an unsupported (111) nanosheet comprising 6 cationic layers of orthorhombic Pca21-Hf0.5Zr0.5O2 (polar axis c, Hf and Zr in alternate planes, with 1 × (OH⁻ added on the positive face and H⁺ added on the negative face), doped with 2 La for Hf and 1 O vacancy per 45 Å² cell, dopants in the outermost cation layer at the polarization's negative face) was studied in one-shot HSE06 on r2SCAN+rVV10 orbitals and geometries (remark: not checked against measurements), where its energy of solution of lanthanum from hexagonal La2O3, forming monoclinic HfO2 equals -0.753 eV per La.
Within r2SCAN+rVV10, a free-standing (110) film of 6 cation layers cut from rutile (P42/mnm) TiO2 (2×1 cell, bare, doped with 1 La for Ti and 1 F for O per 38 Å² cell, dopants in the second cation layer) (remark: not checked against measurements) is found to have a solution energy (taking up hexagonal La2O3 and HF and giving off rutile TiO2 and H2O) of 0.581 eV per La and a vacuum-level offset of the doped film minus that of the undoped film (dopant-side face relative to the opposite face) of 0.44 eV.